First-principles data

Crystal & Space group & Functional & Result \\
\hline
ReZn16P7N24 & Pm & r2SCANh & calculated bandgap 1.57 eV \\
RhLi2As & F-43m & r2SCAN+rVV10 & formation enthalpy -0.57 eV atom⁻¹ \\
tetragonal BaO2 & I4/mmm & r2SCAN+U ΔSCF, scaled to measurement & estimated E_abs (Ce³⁺, lowest 4f→5d) 3.02 eV \\
Sn3La5Se (10-10) & P63/mcm & DFT-LDA & vacuum work function 4.11 eV \\
Fe2Sb & R-3m & r2SCAN meta-GGA & formation enthalpy 0.08 eV atom⁻¹ \\
ZnSbO3F (0 1 0) & Cm & band alignment in G0W0 (on r2SCAN's bands) & IP (G0W0) 9.59 eV; depth of the G0W0 conduction band minimum below the vacuum level at the most stable surface 6.05 eV \\
Cu6DyNaO8 & Pm-3 & r2SCAN+U & formation enthalpy -1.39 eV atom⁻¹ \\
Hf5Sc5C2N8 (01-120) & R-3m & the study of adsorption in HSE06+D4 (starting from r2SCAN's structures) & ΔE_ads of H (HSE06-D4) -0.36 eV \\